[binary-encounter-Bethe (BEB) theory on Hartree-Fock orbitals with an ωB97M-V threshold] gaseous ClF2, name: chlorine difluoride (remark: not checked against measurements): total electron-impact ionization cross section at 15 eV = 0.0905 Å², total electron-impact ionization cross section at 20 eV = 0.631 Å², total electron-impact ionization cross section at 30 eV = 2.08 Å², total electron-impact ionization cross section at 50 eV = 3.73 Å², total electron-impact ionization cross section at 70 eV = 4.41 Å², total electron-impact ionization cross section at 100 eV = 4.70 Å²
[binary-encounter-Bethe (BEB) theory on Hartree-Fock orbitals with an ωB97M-V threshold] gaseous TaF4Cl, name: chlorotetrafluorotantalum (remark: not checked against measurements; Hartree-Fock's electronic state may differ from DFT's): total electron-impact ionization cross section at 15 eV = 0.188 Å², total electron-impact ionization cross section at 20 eV = 1.24 Å², total electron-impact ionization cross section at 30 eV = 4.25 Å², total electron-impact ionization cross section at 50 eV = 7.43 Å², total electron-impact ionization cross section at 70 eV = 8.74 Å², total electron-impact ionization cross section at 100 eV = 9.31 Å²
[binary-encounter-Bethe (BEB) theory on Hartree-Fock orbitals with an ωB97M-V threshold] gaseous WF5(OEt), name: ethoxopentafluorotungsten (remark: not checked against measurements; Hartree-Fock's electronic state may differ from DFT's): total electron-impact ionization cross section at 15 eV = 0.230 Å², total electron-impact ionization cross section at 20 eV = 1.55 Å², total electron-impact ionization cross section at 30 eV = 5.83 Å², total electron-impact ionization cross section at 50 eV = 10.6 Å², total electron-impact ionization cross section at 70 eV = 12.6 Å², total electron-impact ionization cross section at 100 eV = 13.5 Å²
[binary-encounter-Bethe (BEB) theory on Hartree-Fock orbitals with an ωB97M-V threshold] gaseous AsO2(OH), name: hydroxodioxoarsenic (remark: not checked against measurements): total electron-impact ionization cross section at 15 eV = 0.245 Å², total electron-impact ionization cross section at 20 eV = 1.39 Å², total electron-impact ionization cross section at 30 eV = 3.59 Å², total electron-impact ionization cross section at 50 eV = 5.80 Å², total electron-impact ionization cross section at 70 eV = 6.61 Å², total electron-impact ionization cross section at 100 eV = 6.84 Å²
[binary-encounter-Bethe (BEB) theory on Hartree-Fock orbitals with an ωB97M-V threshold] gaseous GaFCl2, name: dichlorofluorogallium (remark: not checked against measurements): total electron-impact ionization cross section at 15 eV = 0.593 Å², total electron-impact ionization cross section at 20 eV = 2.56 Å², total electron-impact ionization cross section at 30 eV = 5.49 Å², total electron-impact ionization cross section at 50 eV = 8.13 Å², total electron-impact ionization cross section at 70 eV = 8.89 Å², total electron-impact ionization cross section at 100 eV = 8.90 Å²
[binary-encounter-Bethe (BEB) theory on Hartree-Fock orbitals with an ωB97M-V threshold] gaseous Si(CF3)4, name: tetrakis(trifluoromethyl)silane (remark: not checked against measurements; its ionization threshold is unsure): total electron-impact ionization cross section at 15 eV = 0.309 Å², total electron-impact ionization cross section at 20 eV = 1.22 Å², total electron-impact ionization cross section at 30 eV = 6.04 Å², total electron-impact ionization cross section at 50 eV = 12.8 Å², total electron-impact ionization cross section at 70 eV = 16.0 Å², total electron-impact ionization cross section at 100 eV = 17.8 Å²
[binary-encounter-Bethe (BEB) theory on Hartree-Fock orbitals with an ωB97M-V threshold] gaseous POF3, name: phosphoryl fluoride (remark: not checked against measurements): total electron-impact ionization cross section at 15 eV = 0.153 Å², total electron-impact ionization cross section at 20 eV = 0.665 Å², total electron-impact ionization cross section at 30 eV = 2.38 Å², total electron-impact ionization cross section at 50 eV = 4.57 Å², total electron-impact ionization cross section at 70 eV = 5.57 Å², total electron-impact ionization cross section at 100 eV = 6.07 Å²
[binary-encounter-Bethe (BEB) theory on Hartree-Fock orbitals with an ωB97M-V threshold] gaseous C2F5Cl, name: chloropentafluoroethane (remark: not checked against measurements): total electron-impact ionization cross section at 15 eV = 0.333 Å², total electron-impact ionization cross section at 20 eV = 1.29 Å², total electron-impact ionization cross section at 30 eV = 4.13 Å², total electron-impact ionization cross section at 50 eV = 7.63 Å², total electron-impact ionization cross section at 70 eV = 9.14 Å², total electron-impact ionization cross section at 100 eV = 9.83 Å²
[binary-encounter-Bethe (BEB) theory on Hartree-Fock orbitals with an ωB97M-V threshold] gaseous SnF4(NCMe), name: (acetonitrile)tetrafluorotin (remark: not checked against measurements; its ionization threshold is unsure): total electron-impact ionization cross section at 15 eV = 0.178 Å², total electron-impact ionization cross section at 20 eV = 1.61 Å², total electron-impact ionization cross section at 30 eV = 5.49 Å², total electron-impact ionization cross section at 50 eV = 9.59 Å², total electron-impact ionization cross section at 70 eV = 11.2 Å², total electron-impact ionization cross section at 100 eV = 11.8 Å²
[binary-encounter-Bethe (BEB) theory on Hartree-Fock orbitals with an ωB97M-V threshold] gaseous CHF3, name: trifluoromethane (remark: not checked against measurements; its ionization threshold is unsure): total electron-impact ionization cross section at 15 eV = 0.0145 Å², total electron-impact ionization cross section at 20 eV = 0.297 Å², total electron-impact ionization cross section at 30 eV = 1.59 Å², total electron-impact ionization cross section at 50 eV = 3.33 Å², total electron-impact ionization cross section at 70 eV = 4.15 Å², total electron-impact ionization cross section at 100 eV = 4.60 Å²
[binary-encounter-Bethe (BEB) theory on Hartree-Fock orbitals with an ωB97M-V threshold] gaseous TiH2F2, name: difluorodihydridotitanium (remark: not checked against measurements; Hartree-Fock's electronic state may differ from DFT's): total electron-impact ionization cross section at 15 eV = 0.367 Å², total electron-impact ionization cross section at 20 eV = 1.26 Å², total electron-impact ionization cross section at 30 eV = 3.11 Å², total electron-impact ionization cross section at 50 eV = 4.78 Å², total electron-impact ionization cross section at 70 eV = 5.42 Å², total electron-impact ionization cross section at 100 eV = 5.65 Å²
[binary-encounter-Bethe (BEB) theory on Hartree-Fock orbitals with an ωB97M-V threshold] gaseous SbOF3, name: trifluorooxoantimony (remark: not checked against measurements): total electron-impact ionization cross section at 15 eV = 0.336 Å², total electron-impact ionization cross section at 20 eV = 1.10 Å², total electron-impact ionization cross section at 30 eV = 3.30 Å², total electron-impact ionization cross section at 50 eV = 5.71 Å², total electron-impact ionization cross section at 70 eV = 6.73 Å², total electron-impact ionization cross section at 100 eV = 7.16 Å²
[binary-encounter-Bethe (BEB) theory on Hartree-Fock orbitals with an ωB97M-V threshold] gaseous SeOF3, name: trifluorooxoselenium (remark: not checked against measurements): total electron-impact ionization cross section at 15 eV = 0.0796 Å², total electron-impact ionization cross section at 20 eV = 0.638 Å², total electron-impact ionization cross section at 30 eV = 2.62 Å², total electron-impact ionization cross section at 50 eV = 5.00 Å², total electron-impact ionization cross section at 70 eV = 6.07 Å², total electron-impact ionization cross section at 100 eV = 6.59 Å²
[binary-encounter-Bethe (BEB) theory on Hartree-Fock orbitals with an ωB97M-V threshold] gaseous TiHF3, name: trifluorohydridotitanium (remark: not checked against measurements; Hartree-Fock's electronic state may differ from DFT's): total electron-impact ionization cross section at 15 eV = 0.188 Å², total electron-impact ionization cross section at 20 eV = 0.763 Å², total electron-impact ionization cross section at 30 eV = 2.63 Å², total electron-impact ionization cross section at 50 eV = 4.57 Å², total electron-impact ionization cross section at 70 eV = 5.43 Å², total electron-impact ionization cross section at 100 eV = 5.87 Å²
[binary-encounter-Bethe (BEB) theory on Hartree-Fock orbitals with an ωB97M-V threshold] gaseous SnCl3(OH), name: trichloro(hydroxo)tin (remark: not checked against measurements): total electron-impact ionization cross section at 15 eV = 0.962 Å², total electron-impact ionization cross section at 20 eV = 4.13 Å², total electron-impact ionization cross section at 30 eV = 8.60 Å², total electron-impact ionization cross section at 50 eV = 12.4 Å², total electron-impact ionization cross section at 70 eV = 13.2 Å², total electron-impact ionization cross section at 100 eV = 12.9 Å²
[binary-encounter-Bethe (BEB) theory on Hartree-Fock orbitals with an ωB97M-V threshold] gaseous XeF3, name: xenon trifluoride (remark: not checked against measurements; its ionization threshold is unsure): total electron-impact ionization cross section at 15 eV = 0.184 Å², total electron-impact ionization cross section at 20 eV = 1.05 Å², total electron-impact ionization cross section at 30 eV = 3.17 Å², total electron-impact ionization cross section at 50 eV = 5.49 Å², total electron-impact ionization cross section at 70 eV = 6.42 Å², total electron-impact ionization cross section at 100 eV = 6.78 Å²
[binary-encounter-Bethe (BEB) theory on Hartree-Fock orbitals with an ωB97M-V threshold] gaseous MnO3, name: manganese trioxide (remark: not checked against measurements; its ionization threshold is unsure; Hartree-Fock's electronic state may differ from DFT's): total electron-impact ionization cross section at 15 eV = 0.160 Å², total electron-impact ionization cross section at 20 eV = 0.950 Å², total electron-impact ionization cross section at 30 eV = 2.76 Å², total electron-impact ionization cross section at 50 eV = 4.76 Å², total electron-impact ionization cross section at 70 eV = 5.60 Å², total electron-impact ionization cross section at 100 eV = 6.01 Å²
[binary-encounter-Bethe (BEB) theory on Hartree-Fock orbitals with an ωB97M-V threshold] gaseous IF5, name: iodine pentafluoride (remark: not checked against measurements): total electron-impact ionization cross section at 15 eV = 0.0877 Å², total electron-impact ionization cross section at 20 eV = 0.505 Å², total electron-impact ionization cross section at 30 eV = 2.78 Å², total electron-impact ionization cross section at 50 eV = 5.65 Å², total electron-impact ionization cross section at 70 eV = 7.00 Å², total electron-impact ionization cross section at 100 eV = 7.71 Å²
[binary-encounter-Bethe (BEB) theory on Hartree-Fock orbitals with an ωB97M-V threshold] gaseous GeF4(NCMe), name: (acetonitrile)tetrafluorogermanium (remark: not checked against measurements): total electron-impact ionization cross section at 15 eV = 0.193 Å², total electron-impact ionization cross section at 20 eV = 1.44 Å², total electron-impact ionization cross section at 30 eV = 5.16 Å², total electron-impact ionization cross section at 50 eV = 9.17 Å², total electron-impact ionization cross section at 70 eV = 10.8 Å², total electron-impact ionization cross section at 100 eV = 11.4 Å²
[binary-encounter-Bethe (BEB) theory on Hartree-Fock orbitals with an ωB97M-V threshold] gaseous MoH2F4, name: tetrafluorodihydridomolybdenum (remark: not checked against measurements; Hartree-Fock's electronic state may differ from DFT's): total electron-impact ionization cross section at 15 eV = 0.172 Å², total electron-impact ionization cross section at 20 eV = 0.838 Å², total electron-impact ionization cross section at 30 eV = 3.39 Å², total electron-impact ionization cross section at 50 eV = 6.15 Å², total electron-impact ionization cross section at 70 eV = 7.37 Å², total electron-impact ionization cross section at 100 eV = 7.98 Å²
[binary-encounter-Bethe (BEB) theory on Hartree-Fock orbitals with an ωB97M-V threshold] gaseous AsO2F, name: fluorodioxoarsenic (remark: not checked against measurements): total electron-impact ionization cross section at 15 eV = 0.131 Å², total electron-impact ionization cross section at 20 eV = 0.981 Å², total electron-impact ionization cross section at 30 eV = 2.89 Å², total electron-impact ionization cross section at 50 eV = 4.90 Å², total electron-impact ionization cross section at 70 eV = 5.69 Å², total electron-impact ionization cross section at 100 eV = 5.99 Å²
[binary-encounter-Bethe (BEB) theory on Hartree-Fock orbitals with an ωB97M-V threshold] gaseous NbF5(NH3), name: amminepentafluoroniobium (remark: not checked against measurements; Hartree-Fock's electronic state may differ from DFT's): total electron-impact ionization cross section at 15 eV = 0.0803 Å², total electron-impact ionization cross section at 20 eV = 0.833 Å², total electron-impact ionization cross section at 30 eV = 4.06 Å², total electron-impact ionization cross section at 50 eV = 7.69 Å², total electron-impact ionization cross section at 70 eV = 9.38 Å², total electron-impact ionization cross section at 100 eV = 10.2 Å²
[binary-encounter-Bethe (BEB) theory on Hartree-Fock orbitals with an ωB97M-V threshold] gaseous OH, name: hydroxyl radical (remark: not checked against measurements): total electron-impact ionization cross section at 15 eV = 0.0442 Å², total electron-impact ionization cross section at 20 eV = 0.306 Å², total electron-impact ionization cross section at 30 eV = 0.889 Å², total electron-impact ionization cross section at 50 eV = 1.50 Å², total electron-impact ionization cross section at 70 eV = 1.74 Å², total electron-impact ionization cross section at 100 eV = 1.82 Å²
[binary-encounter-Bethe (BEB) theory on Hartree-Fock orbitals with an ωB97M-V threshold] gaseous CrO2F2, name: difluorodioxochromium (remark: not checked against measurements; its ionization threshold is unsure; Hartree-Fock's electronic state may differ from DFT's): total electron-impact ionization cross section at 15 eV = 0.0966 Å², total electron-impact ionization cross section at 20 eV = 0.668 Å², total electron-impact ionization cross section at 30 eV = 2.74 Å², total electron-impact ionization cross section at 50 eV = 5.08 Å², total electron-impact ionization cross section at 70 eV = 6.12 Å², total electron-impact ionization cross section at 100 eV = 6.69 Å²
[binary-encounter-Bethe (BEB) theory on Hartree-Fock orbitals with an ωB97M-V threshold] gaseous BH3, name: borane (remark: not checked against measurements): total electron-impact ionization cross section at 15 eV = 0.312 Å², total electron-impact ionization cross section at 20 eV = 1.12 Å², total electron-impact ionization cross section at 30 eV = 2.32 Å², total electron-impact ionization cross section at 50 eV = 3.14 Å², total electron-impact ionization cross section at 70 eV = 3.24 Å², total electron-impact ionization cross section at 100 eV = 3.07 Å²
[binary-encounter-Bethe (BEB) theory on Hartree-Fock orbitals with an ωB97M-V threshold] gaseous NHF2, name: difluoroamine (remark: not checked against measurements): total electron-impact ionization cross section at 15 eV = 0.135 Å², total electron-impact ionization cross section at 20 eV = 0.475 Å², total electron-impact ionization cross section at 30 eV = 1.62 Å², total electron-impact ionization cross section at 50 eV = 3.03 Å², total electron-impact ionization cross section at 70 eV = 3.67 Å², total electron-impact ionization cross section at 100 eV = 4.00 Å²
[binary-encounter-Bethe (BEB) theory on Hartree-Fock orbitals with an ωB97M-V threshold] gaseous W(CF3)F5, name: pentafluoro(trifluoromethyl)tungsten (remark: not checked against measurements; its ionization threshold is unsure; Hartree-Fock's electronic state may differ from DFT's): total electron-impact ionization cross section at 15 eV = 0.142 Å², total electron-impact ionization cross section at 20 eV = 0.574 Å², total electron-impact ionization cross section at 30 eV = 3.82 Å², total electron-impact ionization cross section at 50 eV = 8.12 Å², total electron-impact ionization cross section at 70 eV = 10.2 Å², total electron-impact ionization cross section at 100 eV = 11.4 Å²
[binary-encounter-Bethe (BEB) theory on Hartree-Fock orbitals with an ωB97M-V threshold] gaseous ClO3F, name: fluorotrioxochlorine (remark: not checked against measurements): total electron-impact ionization cross section at 15 eV = 0.0763 Å², total electron-impact ionization cross section at 20 eV = 0.647 Å², total electron-impact ionization cross section at 30 eV = 2.50 Å², total electron-impact ionization cross section at 50 eV = 4.82 Å², total electron-impact ionization cross section at 70 eV = 5.86 Å², total electron-impact ionization cross section at 100 eV = 6.37 Å²
[binary-encounter-Bethe (BEB) theory on Hartree-Fock orbitals with an ωB97M-V threshold] gaseous Ta(CF3)F4, name: tetrafluoro(trifluoromethyl)tantalum (remark: not checked against measurements; Hartree-Fock's electronic state may differ from DFT's): total electron-impact ionization cross section at 15 eV = 0.159 Å², total electron-impact ionization cross section at 20 eV = 0.631 Å², total electron-impact ionization cross section at 30 eV = 3.70 Å², total electron-impact ionization cross section at 50 eV = 7.57 Å², total electron-impact ionization cross section at 70 eV = 9.47 Å², total electron-impact ionization cross section at 100 eV = 10.6 Å²
[binary-encounter-Bethe (BEB) theory on Hartree-Fock orbitals with an ωB97M-V threshold] gaseous i-C3F7CN, name: heptafluoroisobutyronitrile (remark: not checked against measurements): total electron-impact ionization cross section at 15 eV = 0.122 Å², total electron-impact ionization cross section at 20 eV = 0.920 Å², total electron-impact ionization cross section at 30 eV = 4.32 Å², total electron-impact ionization cross section at 50 eV = 8.96 Å², total electron-impact ionization cross section at 70 eV = 11.1 Å², total electron-impact ionization cross section at 100 eV = 12.3 Å²
[binary-encounter-Bethe (BEB) theory on Hartree-Fock orbitals with an ωB97M-V threshold] gaseous AlFCl2, name: dichlorofluoroaluminium (remark: not checked against measurements): total electron-impact ionization cross section at 15 eV = 0.619 Å², total electron-impact ionization cross section at 20 eV = 2.68 Å², total electron-impact ionization cross section at 30 eV = 5.71 Å², total electron-impact ionization cross section at 50 eV = 8.31 Å², total electron-impact ionization cross section at 70 eV = 8.92 Å², total electron-impact ionization cross section at 100 eV = 8.76 Å²
[binary-encounter-Bethe (BEB) theory on Hartree-Fock orbitals with an ωB97M-V threshold] gaseous SnF4(NH3), name: amminetetrafluorotin (remark: not checked against measurements): total electron-impact ionization cross section at 15 eV = 0.0771 Å², total electron-impact ionization cross section at 20 eV = 0.965 Å², total electron-impact ionization cross section at 30 eV = 3.86 Å², total electron-impact ionization cross section at 50 eV = 7.04 Å², total electron-impact ionization cross section at 70 eV = 8.38 Å², total electron-impact ionization cross section at 100 eV = 8.98 Å²